Computed values

| Compound | System | Functional | Remark | Energy relative to the average O site (charge +1) [eV] |
|---|---|---|---|---|
| hydrogen interstitial (H_i) in a-In-Ga-Sn-O with In:Ga:Sn = 4:1:1 | averaged over the O sites of 2 In + 2 Ga type | r²SCAN | a learned potential made the glass; not checked against measurements | 0.08 |
| a-In-Hf-O (In:Hf = 5:1) containing an H_i defect | averaged over the O sites of 2 In + 1 Hf type | r²SCAN | a learned potential made the glass; not checked against measurements | -0.21 |